First-principles data

1. BaAs in P6̄2m: HSE06 computed minimum direct energy gap 1.10 eV